{"compound": "BiIn₂Au₃ (010) surface", "space_group": "#63", "system": "3.8 Å thick film", "method": "r²SCAN", "DOS within ~0.2 eV of EF [states/eV per atom]": 0.455}
{"compound": "Pt₃Fe", "space_group": "#123", "system": "hafnium at the iron position, substituted fraction x = 1/8", "method": "MACE-MPA-0 (machine-learned potential)", "substitution energy [eV]": -3.3}
{"compound": "alpha-PbO", "space_group": "#129", "system": "iridium at the lead position, substituted fraction x = 1/16", "method": "LDA", "total spin magnetic moment of the cell [Bohr magnetons]": 1}
{"compound": "monoclinic Ga₂Se₃", "system": "chromium at the gallium position (site 2 of 2), substituted fraction x = 1/12", "method": "SevenNet-0 (machine-learned potential)", "substitution energy [eV]": 0.9}